[r2SCAN] nitrogen replacing a dangling-bond silicon atom back-bonded to three carbon atoms close to the interface of SiO2 with the polar surfaces of 4H-SiC, 0.8 Å into the 4H-SiC from interface 1, the Si face, (0001), of 4H-SiC against SiO2 (remark: one site in one model; shallow levels aren't counted): equilibrium defect charge at E_F − E_V = 0, referenced to the 4H-SiC valence band = 1 e, lowest-formation-energy charge state at the 4H-SiC conduction band minimum = 0.00 e